Task: estimate the PBEsol result for Zr2Pb in I4/mcm.
Answer: E_f -0.20 eV per atom

Task: estimate the HSE06 result for ordered Sr0.5Ca0.5Sn0.5Ge0.5Se2 in P1.
Answer: E_f -1.20 eV per atom